Computed values

crystal & space group & case & method & remark & result \\
\hline
clean rutile SnO2(110) surface & - & surface Sn atom (bonded to 5 O; 1.6 Å below the surface's top heavy atom; one of 6 alike) & r²SCAN ΔSCF on r²SCAN+rVV10 geometries & its lab check passed, but had no case like this; its calibration, in a metal, may not carry over; less sure, as electrons probably drifted into a level that the hole pulls down & Sn 3d5/2 photoelectron peak position on a vacuum-referenced binding-energy scale calibrated with one experimental line 493.82 eV \\
4H-SiC(11-20) with H on all other sites & - & reaction NH3(g) → NH2* + H* (dissociative adsorption; NH2 goes to the Si atom and H to the C atom) at two bonded surface atoms (bare Si and bare C), periodic surface cell, 1.07 nm² & HSE06-D3(BJ)//r²SCAN+rVV10 & r2SCAN+rVV10 missed its lab check on barriers & barrier height referenced to the adsorbed state 0.54 eV; transition-state energy relative to the separated reactants -1.05 eV; ΔE‡_rev 2.44 eV \\
gaseous AsBr3 & - & name: arsenic tribromide & binary-encounter-Bethe (BEB) theory on Hartree-Fock orbitals with an ωB97M-V threshold & not checked against measurements & electron-impact TICS at 12 eV 0.572 Å²; electron-impact TICS at 15 eV 2.92 Å²; electron-impact TICS at 20 eV 6.96 Å²; electron-impact TICS at 30 eV 11.6 Å²; electron-impact TICS at 50 eV 14.8 Å²; electron-impact TICS at 70 eV 15.0 Å² \\
amorphous InGaZnO4 of low density (4.75 g/cm³) & - & In atom (bonded to 4 O; 3.43 Å from the defect) at interstitial H (charge -1; as H on metal; nearest metals Ga at 1.7 Å, Zn at 1.8 Å, Ga at 3.1 Å, In at 3.4 Å and In at 3.5 Å) & HSE06 on r²SCAN geometries & such values missed their lab check, which had only other elements; a learned potential made the glass; usually not the lowest form at this charge & nuclear quadrupole interaction constant C_Q(¹¹⁵In) 280 MHz \\
gas-phase reaction AlEt3 + NH3 → AlEt2(NH2) + C2H6 & - & - & ωB97M(2)//PBE0-D3(BJ) & not checked against measurements & enthalpy of reaction at 298 K -111.2 kJ mol⁻¹ \\
Al-doped Σ17(410)[001] symmetric tilt grain boundary in fcc Cu & - & substitutional at a Cu site 2.2 Å from the GB plane, one solute per 0.79 nm² & r²SCAN & this method missed its lab check & segregation energy relative to a substitutional site in bulk Cu (negative = favorable segregation) 0.02 eV \\
a-In–Ga–Zn–O with cation ratio In:Ga:Zn = 2:2:1 & - & 28 In atoms, defect-free quenched configuration #4 & r²SCAN & such values missed their lab check, which had only other elements; a learned potential made the glass & average magnitude of the ¹¹⁵In quadrupole coupling constant C_Q over all In atoms 229 MHz; average absolute ¹¹⁵In NQCC (C_Q) across the 14 sites bonded to 5 O atoms 221 MHz; average absolute ¹¹⁵In NQCC (C_Q) across the 12 sites bonded to 6 O atoms 228 MHz \\
LaZnGa & P63/mmc & r2SCAN structure & PBEsol + Boltzmann transport with a constant mean free path & the same calculation in r2SCAN missed its lab check; the mean Hall coefficient's sign depends on the scattering that is assumed & normal Hall coefficient at 295 K (low field along a, negative for n-type conduction) 2.65 ×10⁻¹⁰ m³/C; weak-field ordinary Hall constant at 295 K for a c-axis field (positive if hole-like) -0.868 ×10⁻¹⁰ m³/C; ordinary Hall coefficient R_0 in the weak-field limit at 295 K, averaged over directions (negative for electron-like carriers) 1.48 ×10⁻¹⁰ m³/C \\
dissociation of adsorbed cyclo[C(CH(CH3)2)CH2CH2CH(CH3)CH2CH2] into cyclo[C(CH(CH3)2)CH2CH2CH(CH3)CH2CH]* and H* on Ru(0001) & - & - & optB88-vdW//rev-vdW-DF2 & not checked against measurements & reaction energy for separately adsorbed reactants and products -0.64 eV \\
saddle point for the gas-phase GeCl4 + SiH3N(CH3)2 → GeCl3N(CH3)2 + SiH3Cl ligand-exchange reaction & - & S = 0 pathway & ωB97X-D3(BJ) & - & breaking germanium–chlorine bond distance 2.51 Å; Mayer bond order for the Ge-Cl bond being cleaved 0.47; breaking silicon–nitrogen bond distance 1.99 Å; Mayer bond order for the Si-N bond being cleaved 0.65; Ge-N distance (forming bond) 1.94 Å; Mayer bond index for the forming Ge-N bond 0.73 \\
Si(111) with one H on each top Si atom & - & etch step (*Si)3SiH + H2O(g) + H2O(g) → (*Si)2SiH(OH) + *SiH + H2O(g) (H2O breaking the Si-Si back bond, with a second H2O as the proton's relay), 1.15 nm^2 surface supercell & r²SCAN+rVV10 & - & silicon-oxygen distance in the transition-state geometry, for the bond that forms 1.76 Å; oxygen-hydrogen distance in the transition-state geometry, for the bond that forms 1.02 Å; silicon-hydrogen distance in the transition-state geometry, for the bond that forms 1.86 Å; O-H distance at the transition state, a bond that the reaction breaks, shorter of two 1.26 Å; O-H interatomic distance at the saddle point, longer of two bonds the reaction breaks 1.50 Å; Si-Si distance at the transition state, a bond that the reaction breaks 2.91 Å \\
transition state of the gas-phase reaction HfCpCl3 + cyclo[OSiH2OSiH2] → Hf(OSiH2OSiH2(cyclo[CHCHCHCHCH]))Cl3 & - & singlet path; second reactant: a molecular model of a siloxane ring of two Si; surface modeled: silica & ωB97X-D3(BJ) & - & breaking hafnium–carbon bond distance 2.49 Å; Mayer bond order for the Hf-C bond being cleaved 0.84; breaking silicon–oxygen bond distance 1.88 Å; Mayer bond order for the Si-O bond being cleaved 0.60; Hf-O distance (forming bond) 2.07 Å; Mayer bond index for the forming Hf-O bond 0.61 \\